Calculated properties

* β-phase Si3N4 (0001) surface functionalized with OH at 6.0 groups/nm² and NH at 6.0 groups/nm², etch step (*N)2(*NH)Si(OH) + HF(g) → (*N)(*NH)SiF(OH) + *NH (HF breaking the Si-N back bond (to *N)), 1.50 nm² slab model: r²SCAN+rVV10 (remark: this method missed its lab check on barriers; the surface is metastable, as it has a lower form) energy barrier from the adsorbed reactants to the transition state 1.22 eV, ΔETS vs. isolated reactants 0.67 eV, backward activation energy Ea,b 0.82 eV
* bare TiN(100), reaction Mo(PhEt)2 → C16H19Mo* + H* (by C-H scission, with the H going to the surface's N; Mo(PhEt)2 = bis(ethylbenzene)molybdenum), 1.16 nm² cell: optB88-vdW//r²SCAN+rVV10 (remark: r2SCAN+rVV10 missed its lab check on barriers; crowded by its periodic images) Ea from the adsorbed state 1.25 eV
* Si0.5Ge0.5(100)-(2×1):Cl (one Cl per dimer atom), etch step (*Ge)2(*GeCl)SiCl + HCl(g) → (*Ge)(*GeCl)SiCl2 + *GeH (HCl breaking the Si-Ge back bond), reacting Si: initial d(Si-Cl) = 2.04 Å, d(Si-Ge) = 2.38, 2.39, 2.46 Å, 2.38 Å bond broken, 1.22 nm² supercell: r²SCAN+rVV10 (remark: this method missed its lab check on barriers; one random arrangement of the alloy) energy barrier from the adsorbed reactants to the transition state 1.67 eV, ΔETS vs. isolated reactants 1.50 eV, backward activation energy Ea,b 1.24 eV, overall barrier height (largest energy of any state relative to any preceding state) 1.67 eV
* hydroxylated monoclinic ZrO2 (-111) surface with a bridging OH density of 4.5 nm⁻², reaction C6H11O* + H2 → C6H12O + H* at a full inhibitor layer of 3-hexyne (bound by hexyne + H* → C6H11*; 3.0 per nm²), slab cell with a surface area of 1.33 nm²: rev-vdW-DF2//r²SCAN+rVV10 (remark: r2SCAN+rVV10 missed its lab check on layers' densities and losses; a higher saddle may lie on the way) Ea from the adsorbed state 1.25 eV, saddle-point energy relative to the isolated reactants 1.23 eV
* Cu2O(100) with 5.6 bridging OH/nm² (model of native copper oxide), reaction Hf(NEtMe)4 → Hf(NEtMe)3* + NEtMe* (with further changes of bonds; Hf(NEtMe)4 = tetrakis(ethylmethylamido)hafnium), slab cell with a surface area of 1.43 nm²: optB88-vdW//r²SCAN+rVV10 (remark: r2SCAN+rVV10 missed its lab check on barriers; a higher saddle may lie on the way; an unconfirmed saddle) Ea from the adsorbed state 0.51 eV, saddle-point energy relative to the isolated reactants -1.00 eV
* clean Si(001)-2×1, calculated in a cell of four dimers, reaction SiH3CH3(g) → SiH2CH3* + H* (dissociative adsorption) at the two atoms of one dimer (bare Si and bare Si), 1.18 nm² cell: rev-vdW-DF2//r²SCAN+rVV10 (remark: r2SCAN+rVV10 missed its lab check on barriers) activation barrier from the adsorbed state 0.36 eV, energy of the transition state above the separated reactants -0.20 eV, ΔE‡_rev 1.93 eV, energetic span δE, max(Ej − Ei) with state j after state i 0.36 eV
* a-HfO2 (6.7 OH/nm²), reaction Ru(tmm)(CO)3 → Ru(tmm)(CO)2* + CO (Ru(tmm)(CO)3 = tricarbonyl(trimethylenemethane)ruthenium), slab cell with a surface area of 1.19 nm²: r²SCAN+rVV10 (remark: this method missed its lab check on barriers; one patch of a glass that a learned potential made) Ea from the adsorbed state 1.57 eV, saddle-point energy relative to the isolated reactants 0.71 eV
* a-TiO2 (4.1 OH/nm²), reaction C6H11O* + H* → C6H12O at a full inhibitor layer of 3-hexyne (bound by hexyne + H* → C6H11*; 2.7 per nm²), slab cell with a surface area of 1.46 nm²: optB88-vdW//r²SCAN+rVV10 (remark: r2SCAN+rVV10 missed its lab check on layers' densities and losses; one patch of a glass that a learned potential made) activation energy (E_act) 0.78 eV, heat of reaction at the DFT energy level (ΔE), to adsorbed products 0.66 eV, reaction energy including product desorption 2.29 eV, desorption energy of the gaseous by-product 1.63 eV
* am-Al2O3 with 7.2 F per nm² of surface, ligand transfer F* + BCl3 → Cl* + BFCl2, which hands Cl to a top Al atom (originally bonded to 2 O and 2 F), A = 1.11 nm² per surface cell: ωB97M-V//r²SCAN+rVV10 (remark: r2SCAN+rVV10 missed its lab check on barriers; a barrierless path may exist; a lower path may exist; one patch of a glass that a learned potential made; the surface is metastable, as it has a lower form) intrinsic activation energy (relative to the adsorbed reactant) 0.20 eV, ΔETS (relative to the separated reactants) -0.33 eV, reverse barrier height referenced to the adsorbed products 0.56 eV, highest overall barrier between any state and a later state, with the desorption step counted 0.49 eV
* amorphous SiO2 with 4.1 F per nm², ligand transfer F* + Hacac → acac* + HF, which hands acac to a top Si atom (originally bonded to 3 O and 1 F), 1.45 nm² cell: r²SCAN+rVV10 (remark: this method missed its lab check on barriers; a higher saddle may lie on the way; one patch of a glass that a learned potential made) intrinsic activation energy (relative to the adsorbed reactant) 1.06 eV, ΔETS (relative to the separated reactants) 0.37 eV, reverse barrier height referenced to the adsorbed products 0.17 eV, highest overall barrier between any state and a later state, with the desorption step counted 1.16 eV
* a-Ta2O5 (4.7 OH/nm²), reaction [C6H5N]H* + Ru(EtCp)2 → [C6H5N]Ru(EtCp)* + EtCpH (Ru(EtCp)2 = bis(ethylcyclopentadienyl)ruthenium) at a full inhibitor layer of aniline (bound by aniline + OH* → C6H6N* + H2O; 3.9 per nm²), less one molecule per cell,, slab cell with a surface area of 1.27 nm²: rev-vdW-DF2//r²SCAN+rVV10 (remark: not checked against measurements; crowded by its periodic images; one patch of a glass that a learned potential made; the slab has a lower form) Ea from the adsorbed state 2.79 eV
* clean (110) facet of Mo, reaction SiMe3Cl → C3H8ClSi* + H* (by C-H scission; SiMe3Cl = chlorotrimethylsilane), slab cell with a surface area of 1.12 nm²: RPBE//r²SCAN+rVV10 (remark: r2SCAN+rVV10 missed its lab check on barriers) Ea from the adsorbed state 0.94 eV, saddle-point energy relative to the isolated reactants 1.14 eV
* clean Si(001)-(2×1) surface, reaction PH3(g) → PH2* + H* (dissociative adsorption; PH2 goes to the Si atom and H to the P atom) at the two atoms of one dimer (bare Si and bare P), lateral cell area of 2.36 nm²: HSE06-D3(BJ)//r²SCAN+rVV10 (remark: r2SCAN+rVV10 missed its lab check on barriers; a lower path may exist; its electronic state is in doubt; the adsorbed state is at another site) activation barrier from the adsorbed state 1.20 eV
* clean Si(001)-(2×1) surface, εxx = εyy = +3.0%, reaction Al (adatom) + Si (top layer) → Al (top layer) + Si (adatom) (an adatom's exchange into the top layer), lateral cell area of 2.51 nm²: r²SCAN+rVV10 (remark: not checked against measurements; a bare dimer is flat rather than buckled in some state; its electronic state is in doubt; on this stretched face a flat dimer may be lower) forward reaction barrier, Ea,fwd 1.07 eV, ΔE‡_rev 1.01 eV
* clean InAs(001)(2×4)-β2, reaction 2 As (top layer) → As2(g) + a dimer vacancy (desorption of a group V dimer) at the two atoms of one dimer (bare As and bare As), top dimer, 2.96 nm² surface cell: HSE06-D3(BJ)//r²SCAN+rVV10 (remark: not checked against measurements; for the first to leave a perfect terrace; no saddle was found) forward reaction barrier, Ea,fwd 3.29 eV
* H-passivated Si0.75Ge0.25(001)-2×1, except at the reaction site, pseudomorphic to Si with −1.0% in-plane strain, reaction SiH2Cl2(g) → SiH2Cl* + Cl* (dissociative adsorption; SiH2Cl goes to the Ge atom and Cl to the Si atom) at the two atoms of one dimer (bare Si and bare Ge), lateral cell area of 2.36 nm²: r²SCAN+rVV10 (remark: this method missed its lab check on barriers; a barrierless path may exist; one random arrangement of the alloy) activation barrier from the adsorbed state 0.13 eV, energy of the transition state above the separated reactants -0.28 eV, ΔE‡_rev 1.85 eV, energetic span δE, max(Ej − Ei) with state j after state i 0.13 eV
* clean, fully strained Ge0.875Sn0.125(001)-2×1, lattice-matched in plane to Ge (strain −1.9%), reaction Si2H6(g) → Si2H5* + H* (dissociative adsorption) at the two atoms of one dimer (bare Ge and bare Ge), lateral cell area of 2.56 nm²: HSE06-D3(BJ)//r²SCAN+rVV10 (remark: r2SCAN+rVV10 missed its lab check on barriers; one random arrangement of the alloy) activation barrier from the adsorbed state 0.61 eV, energy of the transition state above the separated reactants -0.13 eV, ΔE‡_rev 1.77 eV, energetic span δE, max(Ej − Ei) with state j after state i 0.61 eV
* La2O3 (0001) (hexagonal, hydroxylated, 10.0 OH/nm²), reaction O-Hf(C5H5)(NMe2)2* + H2O → O-Hf(C5H5)(NMe2)(OH)* + HNMe2 (co-reactant's ligand exchange; following O-H* + HfCp(NMe2)3 → O-Hf(C5H5)(NMe2)2* + HNMe2; the grafted Hf is bonded to one O and one OH of the surface), lateral cell area of 1.20 nm²: HSE06-D3(BJ)//r²SCAN+rVV10 (remark: r2SCAN+rVV10 missed its lab check on barriers; the barrier may be largely the molecule's release from another site) activation barrier from the adsorbed state 0.27 eV, energy of the transition state above the separated reactants -0.47 eV, reverse barrier height with respect to an intermediate 0.16 eV
* Ge(110) with H termination away from the reaction site, reaction CH3* + H* → CH4(g) (recombinative desorption) at two bonded surface atoms (Ge-CH3 and Sn-H), lateral cell area of 1.36 nm²: HSE06-D3(BJ)//r²SCAN+rVV10 (remark: r2SCAN+rVV10 missed its lab check on barriers; a higher saddle may lie on the way; the surface rearranged as it relaxed) forward reaction barrier, Ea,fwd 2.20 eV, Eb,rev referenced to the adsorbed products 1.78 eV
* amorphous SiBCN with 8 at.% H (Si28B24N54C8H10 model), reaction B-C + HF → B-F + H-C of one molecule with one B-C bond, bond with the minimum transition-state energy among those sampled: PBE0-D3(BJ) on r²SCAN+rVV10 geometries (remark: barely checked against measurements; the glass is a bond-switching model; this glass's gap and easiest reactions may be those of defects; probably about 0.2 eV too low, to judge by coupled cluster on molecules; the molecule may have easier ways to react) activation energy relative to the molecule's lowest-energy state next to the bond 0.96 eV
* otherwise bare Si(001)-2×1 with one C atom paired with the first atom in its dimer, reaction Cl* + H* → HCl(g) (recombinative desorption) at neighbouring atoms of two dimers in one row (Si-Cl and Si-H), lateral cell area of 2.36 nm²: HSE06-D3(BJ)//r²SCAN+rVV10 (remark: r2SCAN+rVV10 missed its lab check on barriers; no saddle was found) Ea from the start of the path 2.45 eV, energetic span δE, max(Ej − Ei) with state j after state i, desorption included 2.48 eV
* H-terminated Ge(111) (one H per surface Ge atom), etch step (*Ge)SiH2F + H2O(g) → *GeH + SiH2F(OH)(g) (H2O breaking the last Si-Ge back bond), 1.25 nm² slab model: HSE06-D3(BJ)//r²SCAN+rVV10 with a CCSD(T) cluster correction (remark: r2SCAN+rVV10 missed its lab check on barriers) energy barrier from the adsorbed reactants to the transition state 1.17 eV, ΔETS vs. isolated reactants 0.94 eV, reverse activation barrier with respect to the adsorbed final state 1.89 eV, maximum energy increase from any state to any later state along the reaction path, counting desorption 1.17 eV
* clean GaAs(111)B-2×2, reaction In(CH3)3(g) → In(CH3)2* + CH3* (dissociative adsorption) at two atoms of one trimer (bare As and bare As), 1.66 nm² cell: r²SCAN+rVV10 (remark: this method missed its lab check on barriers) activation barrier from the adsorbed state 1.20 eV, energy of the transition state above the separated reactants 0.61 eV, energetic span δE, max(Ej − Ei) with state j after state i 1.20 eV
* bare W(110), reaction C6H9* + H2O → hexyne + OH* at a full inhibitor layer of 3-hexyne (bound by hexyne → C6H9* + ½ H2; 3.4 per nm²), 1.48 nm² cell: rev-vdW-DF2//r²SCAN+rVV10 (remark: r2SCAN+rVV10 missed its lab check on layers' densities and losses) Ea from the adsorbed state 0.17 eV, saddle-point energy relative to the isolated reactants -0.11 eV, reaction energy before product desorption, relative to the separated reactants -1.01 eV, net reaction energy with reactants and products at infinite separation 2.11 eV, desorption energy of the gaseous by-product 3.11 eV